First-principles data

* tetragonal Pt₂CuAl(1 1 2) surface (space group #139): r²SCAN (remark: on (112), C next to Pt, O to Al, Cu and Pt) energy of CO2's fragments side by side in r2SCAN -0.36 eV
* antiperovskite Fe3InN (space group Pm-3m), (100) surface: r²SCAN (remark: on the Fe2N side of (100), next to Fe) energy of CO2's fragments side by side in r2SCAN -0.18 eV